DFT results

When AcBaO₆ScZr (C2/m) is calculated with LDA, the bulk modulus is 171 GPa.